Formula, Symmetry, System, Functional, Spin density integrated over the atom's Voronoi cell [electrons]
diamond cubic Si, Fd-3m, "interstitial Co, charge +1, spin 1, about Td symmetry, nucleus: Si with 4 Si at 2.35 to 2.36 Å, 4.73 Å from the atom with the most spin, mean of 4 alike", PBEsol on HSE06 geometries, -0.001